Computed values

Formula  Symmetry  Method  Electronic density of states near the Fermi level (within about 0.2 eV) [states/eV per atom]  Mean carrier speed at the Fermi energy [10⁵ m/s]  Drude plasma energy ħω_p averaged over directions [eV]  ω_p (basal plane) [eV]  Drude plasma frequency for light polarized along c [eV]  Directionally averaged resistivity–mean free path product [10⁻¹⁶ Ω m²]
HfNbC2  R-3m  DFT-PBE  0.321  6.315  5.637  5.521  5.863  10.70